Calculated properties

[transition-state theory with Eckart tunneling on PW6B95-D3(BJ)//ωB97X-D3(BJ)] Co(CO)₃ + HCl → CoHCl(CO)₃ (gas phase, oxidative addition) (remark: the same calculation in ωB97M-V missed its lab check on rates; overstated, as the saddle lies below the reactants; may be far slower at low pressure): log10(k∞/cm³ molecule⁻¹ s⁻¹) at 100 °C = -11.7, log10(k∞/cm³ molecule⁻¹ s⁻¹) at 200 °C = -11.7, log10(k∞/cm³ molecule⁻¹ s⁻¹) at 300 °C = -11.6, log10(k∞/cm³ molecule⁻¹ s⁻¹) at 400 °C = -11.6
[transition-state theory with Eckart tunneling on PW6B95-D3(BJ)//ωB97X-D3(BJ)] protonolysis reaction GeCl₄(g) + HCOOH(g) → GeCl₃OCHO(g) + HCl(g) (remark: the same calculation in ωB97M-V missed its lab check on rates): log10(k∞/cm³ molecule⁻¹ s⁻¹) at 100 °C = -25.3, log10(k∞/cm³ molecule⁻¹ s⁻¹) at 200 °C = -23.0, log10(k∞/cm³ molecule⁻¹ s⁻¹) at 300 °C = -21.4, log10(k∞/cm³ molecule⁻¹ s⁻¹) at 400 °C = -20.3
[transition-state theory with Eckart tunneling on PBE0-D3(BJ)//ωB97X-D3(BJ)] the gas-phase abstraction SiBr4 + H → SiBr3 + HBr: log10(k∞/cm³ molecule⁻¹ s⁻¹) at 100 °C = -14.1, log10(k∞/cm³ molecule⁻¹ s⁻¹) at 200 °C = -13.2, log10(k∞/cm³ molecule⁻¹ s⁻¹) at 300 °C = -12.6, log10(k∞/cm³ molecule⁻¹ s⁻¹) at 400 °C = -12.1
[transition-state theory with Eckart tunneling on PW6B95-D3(BJ)//ωB97X-D3(BJ)] gas-phase oxygen atom transfer reaction Pt(CH₃)₂ + N₂O → PtO(CH₃)₂ + N₂ (remark: the same calculation in ωB97M-V missed its lab check on rates): log10(k∞/cm³ molecule⁻¹ s⁻¹) at 100 °C = -27.9, log10(k∞/cm³ molecule⁻¹ s⁻¹) at 200 °C = -24.7, log10(k∞/cm³ molecule⁻¹ s⁻¹) at 300 °C = -22.5, log10(k∞/cm³ molecule⁻¹ s⁻¹) at 400 °C = -21.0
[transition-state theory with Eckart tunneling on r2SCAN-D4//ωB97X-D3(BJ)] gas-phase silylation RhCp(CO)2 + SiH4 → Rh(SiH3)(CO)2 + CpH (remark: not checked against measurements; a lower saddle may exist): log10(k∞/cm³ molecule⁻¹ s⁻¹) at 100 °C = -30.7, log10(k∞/cm³ molecule⁻¹ s⁻¹) at 200 °C = -27.0, log10(k∞/cm³ molecule⁻¹ s⁻¹) at 300 °C = -24.6, log10(k∞/cm³ molecule⁻¹ s⁻¹) at 400 °C = -22.8
[transition-state theory with Eckart tunneling on PBE0-D3(BJ)//ωB97X-D3(BJ)] the gas-phase ligand exchange Ru(C2H5)Cp(CO)2 + AlH3 → RuHCp(CO)2 + AlH2(C2H5) (remark: not checked against measurements): log10(k∞/cm³ molecule⁻¹ s⁻¹) at 100 °C = -27.1, log10(k∞/cm³ molecule⁻¹ s⁻¹) at 200 °C = -24.3, log10(k∞/cm³ molecule⁻¹ s⁻¹) at 300 °C = -22.4, log10(k∞/cm³ molecule⁻¹ s⁻¹) at 400 °C = -21.1
[transition-state theory with Eckart tunneling on PW6B95-D3(BJ)//ωB97X-D3(BJ)] the gas-phase insertion SiH2I2 + SiCl2 → SiH2ISiCl2I (remark: the same calculation in ωB97M-V missed its lab check on rates; may be far slower at low pressure): log10(k∞/cm³ molecule⁻¹ s⁻¹) at 100 °C = -17.9, log10(k∞/cm³ molecule⁻¹ s⁻¹) at 200 °C = -17.3, log10(k∞/cm³ molecule⁻¹ s⁻¹) at 300 °C = -16.9, log10(k∞/cm³ molecule⁻¹ s⁻¹) at 400 °C = -16.6
[transition-state theory with Eckart tunneling on PBE0-D3(BJ)//ωB97X-D3(BJ)] gas-phase reaction Hf(CH3O)(MeCp)2(CH3) + SiH3OH → Hf(OSiH3)(MeCp)2(CH3) + CH3OH, second reactant: a molecular model of a lone silanol, in its smallest model; surface modeled: silica (remark: not checked against measurements; overstated, as the saddle lies below the reactants): log10(k∞/cm³ molecule⁻¹ s⁻¹) at 100 °C = -15.1, log10(k∞/cm³ molecule⁻¹ s⁻¹) at 200 °C = -15.3, log10(k∞/cm³ molecule⁻¹ s⁻¹) at 300 °C = -15.4, log10(k∞/cm³ molecule⁻¹ s⁻¹) at 400 °C = -15.5
[transition-state theory with Eckart tunneling on r2SCAN-D4//ωB97X-D3(BJ)] silyl-transfer reaction MoO₂F₂ + SiHCl₃ → MoO₂(SiCl₃)F + HF in the gas phase (remark: not checked against measurements): log10(k∞/cm³ molecule⁻¹ s⁻¹) at 100 °C = -38.1, log10(k∞/cm³ molecule⁻¹ s⁻¹) at 200 °C = -33.2, log10(k∞/cm³ molecule⁻¹ s⁻¹) at 300 °C = -29.9, log10(k∞/cm³ molecule⁻¹ s⁻¹) at 400 °C = -27.6
[transition-state theory with Eckart tunneling on r2SCAN-D4//ωB97X-D3(BJ)] gas-phase ligand exchange RhCp(CO)2 + Al(CH3)3 → Rh(CH3)(CO)2 + Al(CH3)2Cp (remark: not checked against measurements; in ωB97M-V at 300 °C it's limited by the products' separation, so only an upper bound; part of the path wasn't followed, so the barrier may be higher): log10(k∞/cm³ molecule⁻¹ s⁻¹) at 100 °C = -29.5, log10(k∞/cm³ molecule⁻¹ s⁻¹) at 200 °C = -25.0, log10(k∞/cm³ molecule⁻¹ s⁻¹) at 300 °C = -22.1, log10(k∞/cm³ molecule⁻¹ s⁻¹) at 400 °C = -20.2
[transition-state theory with Eckart tunneling on PBE0-D3(BJ)//ωB97X-D3(BJ)] Ir(CH₂CHCH₂)(CO)₃ + NH₃ → IrH(CH₂CHCH₂)(NH₂)(CO)₃ (gas phase, oxidative addition) (remark: the same calculation in ωB97M-V missed its lab check on rates; may be far slower at low pressure): log10(k∞/cm³ molecule⁻¹ s⁻¹) at 100 °C = -38.5, log10(k∞/cm³ molecule⁻¹ s⁻¹) at 200 °C = -33.1, log10(k∞/cm³ molecule⁻¹ s⁻¹) at 300 °C = -29.6, log10(k∞/cm³ molecule⁻¹ s⁻¹) at 400 °C = -27.1
[transition-state theory with Eckart tunneling on ωB97M-V//ωB97X-D3(BJ)] gas-phase reaction Hf(CH3O)(MeCp)2(CH3) + cyclo[NHSiH2NHSiH2] → Hf(cyclo[NSiH2NHSiH2])(MeCp)2(CH3) + CH3OH, second reactant: a molecular model of a silazane ring of two Si; surface modeled: silicon nitride (remark: not checked against measurements; a structure keeps a stray imaginary mode; part of the path wasn't followed, so the barrier may be higher): log10(k∞/cm³ molecule⁻¹ s⁻¹) at 100 °C = -23.3, log10(k∞/cm³ molecule⁻¹ s⁻¹) at 200 °C = -21.9, log10(k∞/cm³ molecule⁻¹ s⁻¹) at 300 °C = -21.0, log10(k∞/cm³ molecule⁻¹ s⁻¹) at 400 °C = -20.3
[transition-state theory with Eckart tunneling on PW6B95-D3(BJ)//ωB97X-D3(BJ)] homogeneous gas reaction in which SiH(CH₃)₃ and BH₃ swap ligands to yield SiH₂(CH₃)₂ and BH₂CH₃ (remark: not checked against measurements): log10(k∞/cm³ molecule⁻¹ s⁻¹) at 100 °C = -19.4, log10(k∞/cm³ molecule⁻¹ s⁻¹) at 200 °C = -18.2, log10(k∞/cm³ molecule⁻¹ s⁻¹) at 300 °C = -17.4, log10(k∞/cm³ molecule⁻¹ s⁻¹) at 400 °C = -16.8
[transition-state theory with Eckart tunneling on r2SCAN-D4//ωB97X-D3(BJ)] the gas-phase oxidative addition Rh(acac)(cod) + NH3 → RhH(acac)(NH2)(cod), acac: acetylacetonate, cod: 1,5-cyclooctadiene (remark: the same calculation in ωB97M-V missed its lab check on rates; may be far slower at low pressure): log10(k∞/cm³ molecule⁻¹ s⁻¹) at 100 °C = -33.1, log10(k∞/cm³ molecule⁻¹ s⁻¹) at 200 °C = -28.9, log10(k∞/cm³ molecule⁻¹ s⁻¹) at 300 °C = -26.1, log10(k∞/cm³ molecule⁻¹ s⁻¹) at 400 °C = -24.1
[transition-state theory with Eckart tunneling on r2SCAN-D4//ωB97X-D3(BJ)] the gas-phase ligand exchange Pt(CH3)2(cod) + BH3 → PtH(CH3)(cod) + BH2CH3, cod: 1,5-cyclooctadiene (remark: not checked against measurements; overstated, as the saddle lies below the reactants): log10(k∞/cm³ molecule⁻¹ s⁻¹) at 100 °C = -11.7, log10(k∞/cm³ molecule⁻¹ s⁻¹) at 200 °C = -12.1, log10(k∞/cm³ molecule⁻¹ s⁻¹) at 300 °C = -12.4, log10(k∞/cm³ molecule⁻¹ s⁻¹) at 400 °C = -12.5
[transition-state theory with Eckart tunneling on PW6B95-D3(BJ)//ωB97X-D3(BJ)] formation of TaF₄ and SiCl₃F from TaF₅ and SiCl₃ via gas-phase abstraction (remark: not checked against measurements; a lower saddle may exist; strong spin-orbit coupling is left out): log10(k∞/cm³ molecule⁻¹ s⁻¹) at 100 °C = -16.6, log10(k∞/cm³ molecule⁻¹ s⁻¹) at 200 °C = -16.3, log10(k∞/cm³ molecule⁻¹ s⁻¹) at 300 °C = -16.1, log10(k∞/cm³ molecule⁻¹ s⁻¹) at 400 °C = -15.9
[transition-state theory with Eckart tunneling on PW6B95-D3(BJ)//ωB97X-D3(BJ)] gas-phase reaction Ru(chd)(CO)2 + Si(NH2)(OSiH3)3 → RuH(NHSi(OSiH3)3)(chd)(CO)2, second reactant: a molecular model of an amino group on oxide; surface modeled: silicon oxynitride; chd: 1,3-cyclohexadiene (remark: not checked against measurements; the pair has a much lower bound form, so the molecule may stay on the site instead): log10(k∞/cm³ molecule⁻¹ s⁻¹) at 100 °C = -26.9, log10(k∞/cm³ molecule⁻¹ s⁻¹) at 200 °C = -25.1, log10(k∞/cm³ molecule⁻¹ s⁻¹) at 300 °C = -23.8, log10(k∞/cm³ molecule⁻¹ s⁻¹) at 400 °C = -22.8
[transition-state theory with Eckart tunneling on r2SCAN-D4//ωB97X-D3(BJ)] gas-phase ligand exchange Pt(CH3)2(cod) + AlCl3 → Pt(CH3)(cod)Cl + Al(CH3)Cl2, cod: 1,5-cyclooctadiene (remark: not checked against measurements; part of the path wasn't followed, so the barrier may be higher; overstated, as the saddle lies below the reactants): log10(k∞/cm³ molecule⁻¹ s⁻¹) at 100 °C = -10.8, log10(k∞/cm³ molecule⁻¹ s⁻¹) at 200 °C = -10.5, log10(k∞/cm³ molecule⁻¹ s⁻¹) at 300 °C = -10.9, log10(k∞/cm³ molecule⁻¹ s⁻¹) at 400 °C = -11.6
[transition-state theory with Eckart tunneling on r2SCAN-D4//ωB97X-D3(BJ)] gas-phase reaction MoO2Br2 + SiH3OH → MoO(OSiH3)(OH)Br2, second reactant: a molecular model of a lone silanol, in its smallest model; surface modeled: silica (remark: not checked against measurements): log10(k∞/cm³ molecule⁻¹ s⁻¹) at 100 °C = -21.6, log10(k∞/cm³ molecule⁻¹ s⁻¹) at 200 °C = -20.3, log10(k∞/cm³ molecule⁻¹ s⁻¹) at 300 °C = -19.4, log10(k∞/cm³ molecule⁻¹ s⁻¹) at 400 °C = -18.8
[transition-state theory with Eckart tunneling on PBE0-D3(BJ)//ωB97X-D3(BJ)] the gas-phase ligand exchange Ir(EtCp)(chd) + AlH3 → IrH(chd) + AlH2(EtCp), chd: 1,3-cyclohexadiene (remark: not checked against measurements; in ωB97M-V at 300 °C it's limited by the products' separation, so only an upper bound): log10(k∞/cm³ molecule⁻¹ s⁻¹) at 100 °C = -28.5, log10(k∞/cm³ molecule⁻¹ s⁻¹) at 200 °C = -23.8, log10(k∞/cm³ molecule⁻¹ s⁻¹) at 300 °C = -20.8, log10(k∞/cm³ molecule⁻¹ s⁻¹) at 400 °C = -18.6
[transition-state theory with Eckart tunneling on PBE0-D3(BJ)//ωB97X-D3(BJ)] protonolysis reaction MoO₂F₂(g) + N₂H₄(g) → MoO₂(NH₂NH)F(g) + HF(g) (remark: the same calculation in ωB97M-V missed its lab check on rates): log10(k∞/cm³ molecule⁻¹ s⁻¹) at 100 °C = -15.6, log10(k∞/cm³ molecule⁻¹ s⁻¹) at 200 °C = -15.4, log10(k∞/cm³ molecule⁻¹ s⁻¹) at 300 °C = -15.2, log10(k∞/cm³ molecule⁻¹ s⁻¹) at 400 °C = -15.0
[transition-state theory with Eckart tunneling on PBE0-D3(BJ)//ωB97X-D3(BJ)] gas-phase abstraction TiCpCl3 + CH3 → TiCpCl2 + CH3Cl (remark: not checked against measurements): log10(k∞/cm³ molecule⁻¹ s⁻¹) at 100 °C = -17.5, log10(k∞/cm³ molecule⁻¹ s⁻¹) at 200 °C = -16.6, log10(k∞/cm³ molecule⁻¹ s⁻¹) at 300 °C = -16.1, log10(k∞/cm³ molecule⁻¹ s⁻¹) at 400 °C = -15.7
[transition-state theory with Eckart tunneling on PW6B95-D3(BJ)//ωB97X-D3(BJ)] formation of SnCl and SiH₃Cl from SnCl₂ and SiH₃ via gas-phase abstraction (remark: overstated, as the saddle lies below the reactants): log10(k∞/cm³ molecule⁻¹ s⁻¹) at 100 °C = -9.4, log10(k∞/cm³ molecule⁻¹ s⁻¹) at 200 °C = -9.6, log10(k∞/cm³ molecule⁻¹ s⁻¹) at 300 °C = -10.1, log10(k∞/cm³ molecule⁻¹ s⁻¹) at 400 °C = -10.5
[transition-state theory with Eckart tunneling on ωB97M-V//ωB97X-D3(BJ)] gas-phase protolysis Cu(acac)2 + HCl → Cu(acac)Cl + Hacac, Hacac: acetylacetone (enol), acac: acetylacetonate (remark: this method missed its lab check on rates): log10(k∞/cm³ molecule⁻¹ s⁻¹) at 100 °C = -16.4, log10(k∞/cm³ molecule⁻¹ s⁻¹) at 200 °C = -15.7, log10(k∞/cm³ molecule⁻¹ s⁻¹) at 300 °C = -15.2, log10(k∞/cm³ molecule⁻¹ s⁻¹) at 400 °C = -14.8